According to ωB97M-V//ωB97X-D3(BJ), the gas-phase dissociative ionization e⁻ + Al(acac) → Al + acac⁺ (rearranged) + 2 e⁻ (acac: acetylacetonato) (remark: not checked against measurements) has an E_th (thermochemical, 0 K) of 13.50 eV. According to harmonic transition-state theory on RPBE//rev-vdW-DF2, the reaction RhCp(CO)2* + O* → Rh(CO)2* + cyclo[CH(O)CHCHCHCH]* on Rh(111) precovered with 10.2 O per nm² (slab cell with a surface area of 1.57 nm²) (remark: the barrier may be far too high, as the path may not begin at the reactant's lowest pose; the layer rearranges into a higher form than its reference, and a lower one may exist; the barrier may be too low, as DFT didn't follow the whole path; only an estimate, as no saddle converged; may be too fast, as any rise to the separated fragments isn't counted) has a log10 of the forward rate constant in s⁻¹ at 200 °C, per site at unit coverages of -14.8, a log10 of the forward rate constant in s⁻¹ at 300 °C, per site at unit coverages of -9.7 and a log10 of the forward rate constant in s⁻¹ at 400 °C, per site at unit coverages of -6.2. According to r2SCAN with HSE06 band edges, substitutional Nb (Nb_Ge) in diamond-cubic germanium (at the chemical-potential limit giving the lowest formation energy, Δμ(Nb) = -0.98 eV, Δμ(Ge) = 0 eV (elemental references)) (remark: an unsure finite-size correction; the defect may not keep this charge in a larger cell; not checked against measurements) has a formation energy at the VBM for charge state -3 of 6.36 eV. At the r2SCAN level, an O atom (neighbours Ga at 1.88 Å (which has 4 O), In at 2.03 Å (4 O), In at 2.19 Å (5 O); 2.25 Å from the defect) at an O vacancy (charge +1; the missing O was bonded to 3 In and 1 Ga; nearest metals In at 1.9 Å, In at 2.1 Å, Ga at 2.4 Å, In at 2.6 Å and In at 3.8 Å) in amorphous oxide of In and Ga in the atomic ratio 1:1 (remark: not checked against measurements; a learned potential made the glass; this form is never the stable one in HSE06) shows an oxygen-17 isotropic hyperfine coupling (HFC) of -53.5 MHz, a principal ¹⁷O hyperfine coupling constant of smallest magnitude of -44.2 MHz, an intermediate-magnitude principal value of the ¹⁷O hyperfine tensor of -44.4 MHz and a ¹⁷O hyperfine coupling A_zz (largest-magnitude principal value) of -71.8 MHz. According to r2SCAN, a Pt-on-Al antisite defect (Pt_Al) in platinum dialuminide (Fm3̄m) has a relaxation volume in a 96-site supercell of 0.8 Å³ and a Bader charge of the Pt antisite atom of -0.76 e. According to r2SCAN, a Ga atom (bonded to 4 O at 1.84 to 1.90 Å) in amorphous In-Ga-Zn oxide (In:Ga:Zn = 3:1:1) (defect-free, quenched sample 4) (remark: such values missed their lab check; a learned potential made the glass) has a ⁷¹Ga quadrupole coupling constant (C_Q) of -15.0 MHz and an asymmetry η_Q of the quadrupole coupling tensor of 0.55. At the r2SCAN-D4//PBE0-D3(BJ) level, the gas-phase reaction CoCl2(AsH3) → CoCl2 + AsH3 (remark: this method missed its lab check) shows an enthalpy of bond dissociation at 298 K of 51.2 kJ mol⁻¹. According to r2SCAN with spin–orbit coupling + Boltzmann transport with a constant mean free path, LiAuSn (P63/mmc) (r2SCAN structure) (remark: not checked against measurements) has a three-axis-averaged transverse orbital Δρ/ρ(0) at Bℓ = 100 T nm (ℓ the mean free path) of 2.1 %, a three-axis-averaged transverse orbital Δρ/ρ(0) at Bℓ = 1000 T nm (ℓ the mean free path) of 49 %, an orbital Δρ/ρ (B ∥ I, three-axis average, Bℓ = 100 T nm) of 0.75 % and an orbital Δρ/ρ (B ∥ I, three-axis average, Bℓ = 1000 T nm) of 14 %. According to PBE0-D3(BJ), the gas-phase reaction TiCp2Cl2 + H2 → TiCpHCl2 + CpH has an imaginary frequency of the transition state (absolute value) of 920 cm-1, a breaking H-H bond length in the transition state of 1.123 Å, a Ti···C separation in the TS structure for the bond undergoing scission of 2.736 Å, an internuclear distance of the partially formed C-H bond in the activated complex of 1.339 Å and an internuclear distance of the partially formed Ti-H bond in the activated complex of 1.734 Å. At the r2SCAN level, an O atom (bonded to 1 In and 3 Zn; to 1 In and 4 Zn without the defect; 3.80 Å from the defect) at interstitial H (charge -1; as H on metal; nearest metals Zn at 1.6 Å, Zn at 1.8 Å, In at 2.2 Å, Zn at 2.6 Å and Zn at 3.4 Å) in amorphous In-Zn oxide (In:Zn = 1:3) (remark: such values missed their lab check; a learned potential made the glass; usually not the lowest form at this charge; includes a lasting rearrangement of the glass) shows a NQCC C_Q for ¹⁷O of 2.92 MHz and an asymmetry η_Q of the quadrupole coupling tensor of 0.52. At the LAK + Boltzmann transport with a constant mean free path level, LuAu₄ (I4/m) (r2SCAN-optimized geometry) (remark: not checked against measurements) shows a three-axis-averaged transverse orbital Δρ/ρ(0) at Bℓ = 100 T nm (ℓ the mean free path) of 1.1 %, a three-axis-averaged transverse orbital Δρ/ρ(0) at Bℓ = 1000 T nm (ℓ the mean free path) of 33 %, an orbital Δρ/ρ (B ∥ I, three-axis average, Bℓ = 100 T nm) of 0.78 % and an orbital Δρ/ρ (B ∥ I, three-axis average, Bℓ = 1000 T nm) of 22 %. According to optB88-vdW//rev-vdW-DF2, SiH₄* → SiH₃* + H* on Mo(110) precovered with 5.3 Cl/nm² (slab cell with a surface area of 1.12 nm²) (remark: the same calculation in rev-vdW-DF2 missed its lab check on clean surfaces' barriers; the layer rearranges into a higher form than its reference, and a lower one may exist; it may split as it lands) has an activation energy from the adsorbed reactant of 0.05 eV.